DFT results

crystal & space group & system & theory & remark & result \\
\hline
conversion of Rh(acac)(CO) to Rh(C2H5)(acac)I(CO) by vapor-phase oxidative addition of CH3CH2I & - & acac: acetylacetonate & PW6B95-D3(BJ)//ωB97X-D3(BJ) & the same calculation in ωB97M-V missed its lab check on activation energies; backside and radical paths weren't searched & ΔH‡(298 K) relative to separated reactants on the singlet surface -36.7 kJ/mol \\
O vacancy near the amorphous Al2O3/amorphous InGaZnO4 interface & - & 2.5 Å into the amorphous InGaZnO4 from interface 2, at a site bonded to 1 Ga + 2 In + 1 Zn & HISS & one site in one model; the glass itself may hold the carrier; a nearby site is lower; a lower state of another sort isn't counted; not converged with the cell's size; a lower structure may be missing; the same calculation in HSE06 missed its lab check & +2/0 trap level above the valence band edge of amorphous InGaZnO4 2.80 eV \\
gas-phase reaction GeBr4 + HF → GeFBr3 + HBr & - & - & transition-state theory on CCSD(T)//PBE0-D3(BJ) & not checked against measurements; the barrier from the reactants' complex may be much higher & log10 of the effective first-order rate constant in s⁻¹ for 100 Pa of coreactant at 200 °C -11.3; log10 of the effective first-order rate constant in s⁻¹ for 100 Pa of coreactant at 300 °C -8.8; log10 of the effective first-order rate constant in s⁻¹ for 100 Pa of coreactant at 400 °C -6.9 \\
solid C5H10Si (SMILES C#C[Si](C)(C)C) & - & molecular crystal, space group P21, 6 formula units per primitive cell & rev-vdW-DF2 & this method missed its lab check on differences between like compounds & change in zero-point vibrational energy (ZPVE) upon sublimation -2.1 kJ/mol \\
InGaZnO4 in a low-density amorphous state at 5.24 g/cm³ & - & O atom (bonded to 2 In and 2 Ga; to 1 In and 2 Ga without the defect; 3.84 Å from the defect) at interstitial H (charge -1; as a hydroxyl; nearest metals In at 2.4 Å, In at 2.5 Å, Zn at 2.6 Å, Zn at 2.8 Å and Ga at 3.1 Å) & r²SCAN & not checked against measurements; a learned potential made the glass; metals trap two of the electrons, and in HSE06 such forms are almost never as stable as charge +1; includes a lasting rearrangement of the glass; without the cell's charged background, about 0.2 eV higher per unit of positive charge; with the core hole its sign may differ & initial-state contribution to the O 1s binding energy shift from the average over O atoms in the defect-free film -0.05 eV; initial-state oxygen 1s core-electron binding energy minus that of the same atom without the defect 0.04 eV \\
adlayer of RuCp on Al-terminated RuAl(100) & - & 1.61 nm² cell & rev-vdW-DF2 & not checked against measurements; a forced packing, past saturation & adsorbate formation energy averaged over the layer, 5.0 nm⁻², with chemical potentials set by Ru(s), CH4(g) and H2(g) 5.79 eV \\
gaseous Ir(C2H4)(CO)⁻ & - & singlet, anion of: carbonyl(ethylene)iridium & ωB97X-D3(BJ) & - & ZPE correction 1.655 eV \\
single H2S molecule on a pristine freestanding hexagonal SiO2 bilayer & - & - & RPBE-D3(0) on r2SCAN+rVV10 geometries & r2SCAN+rVV10 missed its lab check on the few such cases measured & energy of physisorption (negative if energetically favourable) -0.183 eV; adsorption energy in the well inside the pore (vs. free gas, negative if bound) 0.503 eV \\
non-crystalline In-Ga oxide of metal composition In:Ga = 1:5 & - & In atom (bonded to 6 O at 2.07 to 2.39 Å), defect-free, quenched sample 2 & HSE06 on r2SCAN geometries & such values missed their lab check, which had only other elements; a learned potential made the glass & ¹¹⁵In C_Q 255 MHz \\
gas-phase DI channel e⁻ + GeHBr3 → 2e⁻ + GeHBr2⁺ + Br & - & - & PBE0-D3(BJ)//ωB97X-D3(BJ) & not checked against measurements & thermochemical threshold at 0 K 11.22 eV \\
uncovered (111) face of iridium & - & C atom (in C4CrO4; bonded to O and Cr; one of 3 alike) of reacted Cr(CO)6 (split into C4CrO4 (on Ir) and 2 × CO (on Ir)), coverage 0.98 per nm² & PBEsol ΔSCF on r2SCAN+rVV10 geometries & its lab check passed, but had no case like this; other products may be lower & binding energy E_b of the carbon 1s level with respect to the Fermi energy after calibration to one experimental line 285.36 eV \\
Al(N(CH3)2)F* → Al(N(CH3)2)* + F* on the Al-terminated γ-TiAl(110) surface & - & - & optB88-vdW//rev-vdW-DF2 & the same calculation in rev-vdW-DF2 missed its lab check & energy barrier for the surface reaction from the adsorbed initial state 0.95 eV \\
C7H5NO4 in water & - & singlet, protonated at carboxyl O ×2; ligand, in any protonation state: dipicolinate & B3LYP-D4/C-PCM with no outer waters & - & d(O–H) of the most positively charged hydrogen 0.976 Å; zero-point vibrational energy 309.1 kJ/mol \\
B4C & Cm & interstitial Al, in the growth that favours it most, with chemical potentials relative to the elements of -0.17 eV for Al & r2SCAN with HSE06 band edges & a lower state may be missing; an unsure finite-size correction; not checked against measurements & formation energy at the VBM for charge state +3 0.62 eV \\
gaseous HfCl3(OEt)⁻ & - & doublet, anion of: trichloro(ethoxo)hafnium & ωB97X-D3(BJ) & - & highest Hirshfeld-partitioned spin population at a single Cl center 0.04; ethoxy group spin population (Hirshfeld) 0.04 \\
Si-Si bond oxidation by H2O2 in water (silicon cluster model Si(SiH3)2(OH)-SiH3) & - & 3 further explicit waters, etchant at 1 mol/L, multistep oxidation & ωB97M-V/C-PCM//B3LYP-D4 & this method missed its lab check & free energy of the pre-reaction complex with respect to the isolated reactants at 25 °C 24.7 kJ/mol; G(adduct intermediate) − G(separated reactants) at 25 °C 87.6 kJ/mol; ΔG(isolated reactants → TS2) at 25 °C (Si-O formation, Si-Si and O-O cleavage and 3 H transfers in TS2) 110.0 kJ/mol; ΔG_PC relative to isolated reactants (T = 25 °C) -500.8 kJ/mol \\
a free-standing (11-20) film of 10 cation layers cut from wurtzite (P63mc) AlN & - & with 3 H2O taken up on each face per 27 Å² cell & LDA on r2SCAN+rVV10 geometries & the same calculation in r2SCAN+rVV10 missed its lab check & surface energy (mean of both faces, relative to the crystal and free H2O at 0 K) -2.6 J m-2; E_ads per H2O on the clean slab (negative if exothermic) -2.895 eV \\
MoF6 adsorbate on (2×1)-reconstructed diamond(100) terminated by one H per surface dimer atom & - & coverage 0.99 per nm², intact & r2SCAN+rVV10 & not checked against measurements; the gap nearly closes, so it's sensitive to the cell and method & adsorption energy (negative if bound) -0.56 eV \\
single gas-phase pair of neutral Ar and Kr atoms & - & lowest electronic state found, positive if the Kr end is positive & scalar-relativistic r2SCAN & - & electric dipole moment at an internuclear distance of 1.8 Å -0.90 D; electric dipole moment at an internuclear distance of 2 Å -0.61 D; electric dipole moment at an internuclear distance of 2.2 Å -0.40 D; electric dipole moment at an internuclear distance of 2.4 Å -0.26 D; electric dipole moment at an internuclear distance of 2.6 Å -0.17 D; electric dipole moment at an internuclear distance of 2.8 Å -0.11 D \\
one Ru atom on free-standing monolayer InSe with one Se vacancy in the upper face & - & at the transition state for passing through & r2SCAN+rVV10 & - & signed height from the midplane of the layer, positive above -3.87 Å; Ru Bader charge 0.43 e; m_Hirshfeld(Ru) 2.51 μ_B; total magnetic moment 4 μ_B; shortest Ru–Se distance d_min 2.53 Å; deformation energy, E_def, of the 2D sheet 0.71 eV \\
the gas-phase dissociative electron attachment e⁻ + RuClBr3 → RuBr3⁻ + Cl & - & - & r2SCAN-D4//ωB97X-D3(BJ) & not checked against measurements & thermochemical threshold at 0 K -0.74 eV \\
freestanding HfO2 membrane with (111) faces and 5 cation layers, derived from the monoclinic P21/c polymorph & - & with 2 H2O taken up on each face per 49 Å² cell & LDA on r2SCAN+rVV10 geometries & the same calculation in r2SCAN+rVV10 missed its lab check & surface energy (mean of both faces, relative to the crystal and free H2O at 0 K) 0.3 J m-2; E_ads per H2O on the clean slab (negative if exothermic) -2.111 eV \\
a vacancy of Li at the 180° domain wall on (11-20) in R3c LiTaO3 & - & the Y wall, charge -1, defect at (0.25, 0.25, 0.25) of the non-polar parent's rhombohedral cell, one defect per 81 Å² of wall & HSE06 on r2SCAN+rVV10 geometries & not checked against measurements; uncorrected for its images' field, which can attract the wall & barrier to the wall stepping through the defect in the more favourable direction 0.062 eV; barrier to the wall stepping through the defect in the less favorable direction 0.091 eV; overall activation energy for the domain wall to cross the defect, easier direction 0.156 eV; largest overall uphill energy for the domain wall to get past the defect, harder of the two directions 0.158 eV \\
amorphous phase of In-Ga-Zn-O with 3:1:2 cation stoichiometry & - & O atom (bonded to 1 Ga and 2 Zn; 3.00 Å from the defect) at an O vacancy holding one H (charge -1; as H on metal; the missing O was bonded to 2 In and 2 Zn; nearest metals In at 1.3 Å, In at 1.7 Å, In at 2.8 Å, Zn at 3.8 Å and Ga at 3.8 Å) & r²SCAN & not checked against measurements; a learned potential made the glass; metals trap two of the electrons, and in HSE06 such forms are almost never as stable as charge +1; without the cell's charged background, about 0.2 eV higher per unit of positive charge; with the core hole its sign may differ & initial-state contribution to the O 1s binding energy shift from the average over O atoms in the defect-free film -0.06 eV; initial-state oxygen 1s core-electron binding energy minus that of the same atom without the defect -0.40 eV \\
polar Pca2_1 Hf0.5Zr0.5O2(001) slab between the (0001) faces of two zirconium electrodes shorted together & - & 8 cation planes thick, ordered alloy, hcp Zr strained to fit the film, abrupt single-domain model, polarization counted from cubic fluorite & PBEsol on r2SCAN+rVV10 geometries & not checked against measurements; the electrode is strained by up to 6.6%; an electrode reconstructed & electric field across the film thickness (negative when opposing the polarisation) 2.5 MV/cm \\
hydroxylated α-Al2O3(0001) (15.3 bridging OH per nm²) with adsorbed Si2H6 & - & coverage 0.73 per nm², intact & r2SCAN+rVV10 & - & vacuum level shift upon adsorption 0.10 eV \\
CoCp(CO)2 adsorbed on bare monoclinic ZrO2(-111) & - & coverage 0.75 per nm², intact & r2SCAN+rVV10 & - & shortest Co-Zr bond length between adsorbate and surface 3.34 Å; shortest O-Zr bond length between adsorbate and surface 2.15 Å; shortest C-O bond length between adsorbate and surface 1.34 Å; largest change in d(C–O) from the free to the adsorbed molecule 0.141 Å; largest change in d(Co–C) from the free to the adsorbed molecule 0.132 Å; largest adsorption-induced change in C-C bond length -0.028 Å \\
gas-phase dissociative electron attachment e⁻ + Zn(OEt) → Zn + OEt⁻ & - & - & ωB97M-V//ωB97X-D3(BJ) & not checked against measurements & thermochemical threshold at 0 K -0.48 eV \\
O vacancy holding two H in amorphous In2O3 & - & - & HISS & a learned potential made the glass; not checked against measurements & spread (1σ) over sites in the reaction energy per H of H2 gas filling the vacancy, with charge 0 empty and 0 filled and the Fermi energy at the CBM 0.16 eV; spread (1σ) over sites in the reaction energy per H of H2 gas filling the vacancy, with charge +2 empty and 0 filled and the Fermi energy at the CBM 0.21 eV \\
clean (0001) facet of Ru & - & reaction [C2H3O2]* + MoO2Cl2 → Cl* + [C2H3O2]MoO2Cl* at a full inhibitor layer of acetic acid (bound by AcOH → C2H3O2* + ½ H2; 7.6 per nm²), less one molecule per cell,, 1.57 nm² cell, gas at 10 Pa & transition-state theory on rev-vdW-DF2//r2SCAN+rVV10 & not checked against measurements; from a constrained structure, not a true saddle; the adsorbed precursor is ionized, so this holds only at about one per cell; the top may be a constrained point on the way into the layer; with estimated vibrations & Arrhenius activation energy at 400 °C, relative to the adsorbed state 0.31 eV; decadic logarithm of the rate coefficient in s⁻¹ for reaction out of the adsorbed state at 400 °C 9.9; base-10 logarithm of the per-site forward rate in s⁻¹ at 400 °C, assuming no reverse reaction 1.2 \\
Si–Si scission by aqueous N(CH3)4⁺/OH⁻ in SiH(SiH3)2-SiH3 (Si cluster model) & - & 3 further explicit waters, etchant at 1 mol/L, its parts already together, associative path & PBE0-D3(BJ)/SMD//B3LYP-D4 & this method missed its lab check; in ωB97M-V/SMD it lies below a neighboring minimum, so is no barrier from that side & Gibbs free energy change at 25 °C from the isolated reactants to the third transition state (transfer of hydrogen) 42.6 kJ/mol \\
MgCl2(10-14) & - & reaction Mg* + Cl* + NH3(g) → Mg(NH2)* + HCl(g) at a top Mg atom (originally bonded to 5 Cl), 1.56 nm² cell & r2SCAN+rVV10 & not checked against measurements & ΔE_uptake of the ligand 1.00 eV \\